{"compound": "ordered Ge0.25Si0.75O2", "space_group": "Cmmm", "system": "-1.6% equibiaxial strain in (001)", "method": "PBEsol", "remark": "without LO-TO splitting", "maximum zone-center phonon frequency (no LO-TO splitting) [1/cm]": 934}
{"compound": "SeMoO6", "space_group": "P4/mmm", "method": "LDA", "remark": "without LO-TO splitting", "maximum zone-center phonon frequency (no LO-TO splitting) [1/cm]": 737}
{"compound": "HfZrO4", "space_group": "P-4m2", "system": "at 16 GPa", "method": "PBEsol", "remark": "without LO-TO splitting", "maximum zone-center phonon frequency (no LO-TO splitting) [1/cm]": 719}
{"compound": "L10 FeNi", "space_group": "P4/mmm", "system": "-0.5% equibiaxial strain in (001)", "method": "EAM (force field)", "remark": "without LO-TO splitting", "maximum zone-center phonon frequency (no LO-TO splitting) [1/cm]": 297}
{"compound": "L12 Ni3Pt", "space_group": "Pm-3m", "system": "8 GPa", "method": "PBE", "remark": "without LO-TO splitting", "maximum zone-center phonon frequency (no LO-TO splitting) [1/cm]": 269}
{"compound": "SnSi2O6", "space_group": "C2", "method": "rigid-ion Morse (force field)", "remark": "without LO-TO splitting", "maximum zone-center phonon frequency (no LO-TO splitting) [1/cm]": 1009}
{"compound": "Sn3La5", "space_group": "P6_3/mcm", "method": "PBE", "remark": "without LO-TO splitting", "maximum zone-center phonon frequency (no LO-TO splitting) [1/cm]": 131}
{"compound": "AlTaO4", "space_group": "Cmmm", "method": "PBEsol", "remark": "without LO-TO splitting", "maximum zone-center phonon frequency (no LO-TO splitting) [1/cm]": 841}
{"compound": "YAlN2", "space_group": "P3m1", "method": "SevenNet-l3i5+D3(BJ) (machine-learned potential)", "remark": "without LO-TO splitting", "maximum zone-center phonon frequency (no LO-TO splitting) [1/cm]": 738}
{"compound": "MgPbSSe", "space_group": "P4/mmm", "method": "LDA", "remark": "doubtful; without LO-TO splitting", "maximum zone-center phonon frequency (no LO-TO splitting) [1/cm]": 174}
{"compound": "ordered Cd0.5Zn0.5Te", "space_group": "P3m1", "system": "6 GPa", "method": "bond-order (force field)", "remark": "without LO-TO splitting", "maximum zone-center phonon frequency (no LO-TO splitting) [1/cm]": 255}
{"compound": "Li6CSe", "space_group": "P-6m2", "method": "PET-MAD-S 1.6 (machine-learned potential)", "remark": "without LO-TO splitting", "maximum zone-center phonon frequency (no LO-TO splitting) [1/cm]": 560}